* Sc2Ti3CN4 in R-3m: GGA-PBEsol net spin moment 0.00 μB per atom